Simulation summary

Pt1 S3 Se2 Y6 (No. 12) by HSE06 => calculated VBM–CBM gap 0.00 eV
Ir1 Nb3 S8 (No. 12) by r2SCAN+rVV10 => Fermi-level DOS projected onto Ir 5d orbitals (per eV per Ir atom) 0.15, Fermi-level DOS projected onto Nb 4d orbitals (per eV per Nb atom) 0.56, Fermi-level DOS projected onto S 3p orbitals (per eV per S atom) 0.15
In1 La12 Ni6 (No. 204) by r²SCAN => number of electrons in occupied 5d states per La atom 2.3, occupied La 5d band center relative to the Fermi level -1.60 eV, number of electrons in occupied 4f states per La atom 0.2, occupied La 4f band center relative to the Fermi level -1.45 eV, number of electrons in occupied 3d states per Ni atom 8.8, occupied Ni 3d band center relative to the Fermi level -2.14 eV
Cs3Te2S (P-62m) by r2SCAN+rVV10 => formation energy relative to the convex hull 41 meV/atom, atomization energy per atom 2.82 eV atom⁻¹, density 3.99 g/cc, formation energy E_f calculated with spin–orbit coupling (SOC) -1.080 eV atom⁻¹